{"compound": "amorphous In-Ga-Zn-O (In:Ga:Zn = 5:1:6)", "system": "Zn atom (neighbours O at 1.97, 1.98 and 1.98 Å; H at 1.59 Å; nearest metal Zn at 2.84 Å; 1.59 Å from the defect) at an O vacancy with one H 2.5 Å away (charge -1; as H on metal; the missing O was bonded to 2 In and 2 Zn; the metals nearest to the vacant site are In at 1.6 Å, In at 1.9 Å, In at 2.5 Å, Zn at 2.5 Å and Zn at 2.8 Å)", "method": "LAK on r2SCAN geometries", "remark": "such values missed their lab check; a learned potential made the glass; it may ionize in a larger cell; metals trap two of the electrons, and in HSE06 such forms are almost never as stable as charge +1; includes a lasting rearrangement of the glass", "QCC C_Q for Zn-67 [MHz]": 12.4, "asymmetry parameter of the nuclear quadrupole interaction": 0.07}
{"compound": "amorphous gallium zinc oxide with an atomic Ga:Zn ratio of 1:5", "system": "Zn atom (bonded to 4 O; 3.13 Å from the defect) at an O vacancy (charge 0; the missing O was bonded to 5 Zn; nearest metals Zn at 1.9 Å, Zn at 2.0 Å, Zn at 2.1 Å, Zn at 2.4 Å and Zn at 2.6 Å)", "method": "DFT-r2SCAN", "remark": "such values missed their lab check; a learned potential made the glass", "QCC C_Q for Zn-67 [MHz]": 20.2, "asymmetry parameter of the nuclear quadrupole interaction": 0.11}
{"compound": "amorphous In-Ga-Zn-O (In:Ga:Zn = 1:3:6)", "system": "Zn atom (bonded to 5 O; 3.84 Å from the defect) at an O vacancy with one H 2.3 Å away (charge -1; as H on metal; the missing O was bonded to 1 Ga and 3 Zn; the metals nearest to the vacant site are Ga at 1.5 Å, Zn at 1.7 Å, Zn at 1.7 Å, Zn at 2.6 Å and In at 3.4 Å)", "method": "LAK on r2SCAN geometries", "remark": "such values missed their lab check; a learned potential made the glass; metals trap two of the electrons, and in HSE06 such forms are almost never as stable as charge +1", "QCC C_Q for Zn-67 [MHz]": -7.0}
{"compound": "amorphous In-Ga-Zn oxide (In:Ga:Zn = 2:3:1)", "system": "Zn atom (bonded to 4 O; 3.07 Å from the defect) at an O vacancy holding one H (charge -1; as H on metal; the missing O was bonded to 2 In and 1 Ga; nearest metals In at 1.6 Å, Ga at 2.4 Å, In at 2.4 Å, Ga at 2.8 Å and Zn at 3.1 Å)", "method": "HSE06 on r2SCAN geometries", "remark": "such values missed their lab check; a learned potential made the glass; metals trap two of the electrons, and in HSE06 such forms are almost never as stable as charge +1", "QCC C_Q for Zn-67 [MHz]": 31.8}
{"compound": "amorphous In-Ga-Zn-O (In:Ga:Zn = 3:1:2)", "system": "Zn atom (bonded to 5 O; 3.44 Å from the defect) at an O vacancy (charge +2; the missing O was bonded to 3 In; nearest metals In at 2.5 Å, In at 2.6 Å, In at 3.0 Å, Zn at 3.2 Å and Zn at 3.4 Å)", "method": "HSE06 on r2SCAN geometries", "remark": "such values missed their lab check; a learned potential made the glass", "QCC C_Q for Zn-67 [MHz]": 8.9}
{"compound": "amorphous In-Ga-Zn-O (In:Ga:Zn = 3:2:1)", "system": "Zn atom (bonded to 4 O at 1.94 to 2.08 Å), non-defective cell, melt-quench realization 5", "method": "HSE06 on r2SCAN geometries", "remark": "such values missed their lab check; a learned potential made the glass", "QCC C_Q for Zn-67 [MHz]": 22.0}
{"compound": "amorphous indium zinc oxide with an atomic In:Zn ratio of 1:5", "system": "Zn atom (bonded to 4 O; 3.38 Å from the defect) at interstitial H (charge +1; as a hydroxyl; nearest metals Zn at 2.3 Å, Zn at 2.4 Å, Zn at 2.5 Å, Zn at 2.5 Å and Zn at 2.8 Å)", "method": "HSE06 on r2SCAN geometries", "remark": "such values missed their lab check; a learned potential made the glass", "QCC C_Q for Zn-67 [MHz]": 14.2}
{"compound": "amorphous In-Ga-Zn-O (In:Ga:Zn = 2:1:3)", "system": "Zn atom (bonded to 4 O and 1 H; to 4 O without the defect; 1.89 Å from the defect) at an O vacancy holding one H (charge +1; as H on metal; the missing O was bonded to 1 Ga and 2 Zn; nearest metals Ga at 1.8 Å, Zn at 1.9 Å, Zn at 2.1 Å, Zn at 2.9 Å and Ga at 3.3 Å)", "method": "DFT-r2SCAN", "remark": "such values missed their lab check; a learned potential made the glass", "QCC C_Q for Zn-67 [MHz]": -17.9, "asymmetry parameter of the nuclear quadrupole interaction": 0.88}
{"compound": "amorphous In-Ga-Zn-O (In:Ga:Zn = 1:1:4)", "system": "Zn atom (bonded to 5 O; 3.44 Å from the defect) at an O vacancy with one H 3.8 Å away (charge -1; as H on metal; the missing O was bonded to 1 In, 1 Ga and 2 Zn; the metals nearest to the vacant site are Zn at 1.6 Å, In at 1.6 Å, Zn at 2.1 Å, Zn at 2.4 Å and Ga at 2.9 Å)", "method": "HSE06 on r2SCAN geometries", "remark": "such values missed their lab check; a learned potential made the glass; it may ionize in a larger cell; metals trap two of the electrons, and in HSE06 such forms are almost never as stable as charge +1; the sign means little, as η is near 1", "QCC C_Q for Zn-67 [MHz]": 22.5}
{"compound": "amorphous In-Ga-Zn-O (In:Ga:Zn = 1:3:2)", "system": "Zn atom (neighbours O at 1.87, 1.89 and 1.90 Å; nearest metal Zn at 2.78 Å; 2.33 Å from the defect) at an O vacancy (charge +2; the missing O was bonded to 1 In, 1 Ga and 2 Zn; nearest metals Ga at 1.9 Å, Zn at 2.3 Å, Zn at 2.3 Å, In at 2.8 Å and Zn at 3.4 Å)", "method": "DFT-r2SCAN", "remark": "such values missed their lab check; a learned potential made the glass", "QCC C_Q for Zn-67 [MHz]": 53.0, "asymmetry parameter of the nuclear quadrupole interaction": 0.28}
{"compound": "amorphous In-Zn oxide (In:Zn = 1:1)", "system": "Zn atom (bonded to 4 O; 3.14 Å from the defect) at interstitial H (charge -1; as H on metal; nearest metals Zn at 1.7 Å, Zn at 1.8 Å, Zn at 2.8 Å, Zn at 3.1 Å and In at 3.5 Å)", "method": "HSE06 on r2SCAN geometries", "remark": "such values missed their lab check; a learned potential made the glass; usually not the lowest form at this charge", "QCC C_Q for Zn-67 [MHz]": 12.6}
{"compound": "amorphous indium zinc oxide with an atomic In:Zn ratio of 1:2", "system": "Zn atom (bonded to 4 O at 1.94 to 2.07 Å), non-defective cell, melt-quench realization 7", "method": "HSE06 on r2SCAN geometries", "remark": "such values missed their lab check; a learned potential made the glass", "QCC C_Q for Zn-67 [MHz]": 12.8}
{"compound": "amorphous indium zinc oxide with an atomic In:Zn ratio of 1:3", "system": "Zn atom (bonded to 4 O; 3.82 Å from the defect) at interstitial H (charge +1; as a hydroxyl; nearest metals Zn at 2.4 Å, In at 2.5 Å, Zn at 2.5 Å, In at 2.6 Å and Zn at 3.0 Å)", "method": "DFT-r2SCAN", "remark": "such values missed their lab check; a learned potential made the glass", "QCC C_Q for Zn-67 [MHz]": -15.6, "asymmetry parameter of the nuclear quadrupole interaction": 0.86}
{"compound": "amorphous gallium zinc oxide with an atomic Ga:Zn ratio of 1:2", "system": "Zn atom (bonded to 3 O; to 4 O without the defect; 1.86 Å from the defect) at an O vacancy (charge 0; the missing O was bonded to 1 Ga and 3 Zn; nearest metals Zn at 1.7 Å, Zn at 1.8 Å, Zn at 1.9 Å, Ga at 3.0 Å and Zn at 3.2 Å)", "method": "DFT-r2SCAN", "remark": "such values missed their lab check; a learned potential made the glass; includes a lasting rearrangement of the glass", "QCC C_Q for Zn-67 [MHz]": 12.4, "asymmetry parameter of the nuclear quadrupole interaction": 0.32}
{"compound": "amorphous In-Ga-Zn-O (In:Ga:Zn = 1:2:1)", "system": "Zn atom (bonded to 4 O; 3.20 Å from the defect) at interstitial H (charge -1; as a hydroxyl; nearest metals Zn at 2.2 Å, Ga at 2.2 Å, In at 2.7 Å, Zn at 2.8 Å and Ga at 3.1 Å)", "method": "LAK on r2SCAN geometries", "remark": "such values missed their lab check; a learned potential made the glass; metals trap two of the electrons, and in HSE06 such forms are almost never as stable as charge +1", "QCC C_Q for Zn-67 [MHz]": 24.5}
{"compound": "amorphous In-Ga-Zn-O (In:Ga:Zn = 1:4:1)", "system": "Zn atom (bonded to 4 O at 1.92 to 2.05 Å), non-defective cell, melt-quench realization 6", "method": "DFT-r2SCAN", "remark": "such values missed their lab check; a learned potential made the glass", "QCC C_Q for Zn-67 [MHz]": 23.7, "asymmetry parameter of the nuclear quadrupole interaction": 0.26}
{"compound": "amorphous In-Ga-Zn-O (In:Ga:Zn = 1:1:2)", "system": "Zn atom (bonded to 4 O; 3.07 Å from the defect) at an O vacancy holding one H (charge -1; as H on metal; the missing O was bonded to 1 In, 1 Ga and 1 Zn; nearest metals Ga at 1.7 Å, In at 2.2 Å, Zn at 2.4 Å, Zn at 3.1 Å and Zn at 3.2 Å)", "method": "LAK on r2SCAN geometries", "remark": "such values missed their lab check; a learned potential made the glass; it may ionize in a larger cell; metals trap two of the electrons, and in HSE06 such forms are almost never as stable as charge +1", "QCC C_Q for Zn-67 [MHz]": -28.5}
{"compound": "amorphous gallium zinc oxide with an atomic Ga:Zn ratio of 2:1", "system": "Zn atom (bonded to 4 O; 3.55 Å from the defect) at an O vacancy with one H 2.5 Å away (charge -1; as H on metal; the missing O was bonded to 2 Ga and 2 Zn; the metals nearest to the vacant site are Zn at 1.6 Å, Ga at 2.1 Å, Ga at 2.2 Å, Zn at 2.4 Å and Ga at 3.6 Å)", "method": "HSE06 on r2SCAN geometries", "remark": "such values missed their lab check; a learned potential made the glass; metals trap two of the electrons", "QCC C_Q for Zn-67 [MHz]": 28.0}
{"compound": "amorphous indium zinc oxide with an atomic In:Zn ratio of 5:1", "system": "Zn atom (bonded to 4 O and 1 H; to 4 O without the defect; 2.16 Å from the defect) at an O vacancy holding two H (charge 0; as two H on metals; the missing O was bonded to 3 In; nearest metals In at 2.0 Å, In at 2.1 Å, In at 2.2 Å, In at 3.3 Å and Zn at 3.3 Å)", "method": "DFT-r2SCAN", "remark": "such values missed their lab check; a learned potential made the glass", "QCC C_Q for Zn-67 [MHz]": 24.7, "asymmetry parameter of the nuclear quadrupole interaction": 0.37}
{"compound": "amorphous gallium zinc oxide with an atomic Ga:Zn ratio of 1:1", "system": "Zn atom (bonded to 4 O; 3.71 Å from the defect) at an O vacancy with one H 2.2 Å away (charge -1; as H on metal; the missing O was bonded to 1 Ga and 3 Zn; the metals nearest to the vacant site are Zn at 1.5 Å, Zn at 1.9 Å, Zn at 2.1 Å, Ga at 2.3 Å and Ga at 3.4 Å)", "method": "DFT-r2SCAN", "remark": "such values missed their lab check; a learned potential made the glass; the structure isn't a minimum in HSE06; metals trap two of the electrons; the sign means little, as η is near 1", "QCC C_Q for Zn-67 [MHz]": 13.5, "asymmetry parameter of the nuclear quadrupole interaction": 0.97}
{"compound": "amorphous Ga-Zn oxide (Ga:Zn = 5:1)", "system": "Zn atom (bonded to 5 O; 3.92 Å from the defect) at an O vacancy holding two H (charge 0; as two H on metals; the missing O was bonded to 3 Ga; nearest metals Ga at 1.9 Å, Ga at 2.1 Å, Ga at 2.6 Å, Ga at 3.0 Å and Ga at 3.4 Å)", "method": "LAK on r2SCAN geometries", "remark": "such values missed their lab check; a learned potential made the glass", "QCC C_Q for Zn-67 [MHz]": -11.0}
{"compound": "amorphous In-Ga-Zn-O (In:Ga:Zn = 2:1:2)", "system": "Zn atom (bonded to 4 O; 2.49 Å from the defect) at interstitial H (charge -1; as a hydroxyl; nearest metals Zn at 2.3 Å, Zn at 2.4 Å, In at 2.4 Å, Zn at 2.5 Å and Ga at 3.3 Å)", "method": "DFT-r2SCAN", "remark": "such values missed their lab check; a learned potential made the glass; it may ionize in a larger cell; metals trap two of the electrons, and in HSE06 such forms are almost never as stable as charge +1; the sign means little, as η is near 1", "QCC C_Q for Zn-67 [MHz]": -17.1, "asymmetry parameter of the nuclear quadrupole interaction": 0.94}